{"formula": "MnP-type PdSi", "sg": "Pnma", "case": "(001) surface, 15.2 Å film", "xc": "r2SCAN+rVV10+SOC", "remark": "doubtful: it includes the strain energy of another functional's geometry", "surface formation energy [J/m²]": 1.97}
{"formula": "tetragonal SiSe2(110) slab", "sg": "No. 122", "case": "8.5 Å film", "xc": "PBE", "surface formation energy [J/m²]": 0.45}
{"formula": "orthorhombic SnHfO4(100) slab", "sg": "No. 65", "case": "10.2 Å film", "xc": "PBEsol", "surface formation energy [J/m²]": 1.12}
{"formula": "orthorhombic TaZrSi4(110) slab", "sg": "No. 22", "case": "4.3 Å film", "xc": "PBE", "remark": "doubtful: it includes the strain energy of another functional's geometry", "surface formation energy [J/m²]": 1.81}
{"formula": "orthorhombic PtSi(100) slab", "case": "11.1 Å film", "xc": "PBEsol", "surface formation energy [J/m²]": 1.75}
{"formula": "Sr2PH", "sg": "P3m1", "case": "(11-20) surface, 6.6 Å film", "xc": "PET-OMAD-S (machine-learned potential)", "surface formation energy [J/m²]": 0.60}
{"formula": "orthorhombic Al2CuIr(110) slab", "sg": "No. 67", "case": "4.3 Å film", "xc": "rev-vdW-DF2", "remark": "doubtful: it includes the strain energy of another functional's geometry", "surface formation energy [J/m²]": 1.81}
{"formula": "hexagonal TaHfN2(11-20) slab", "sg": "No. 187", "case": "6.0 Å film", "xc": "LDA", "surface formation energy [J/m²]": 2.92}